First-principles data

Formula  System  Functional  Remark  Workfunction [eV]
Mo1 S2 Se2 W1  P-on-Se substitution (next to 1 Mo and 2 W) in a sheet, 1 in 12  DFT (PBE)  doubtful  5.83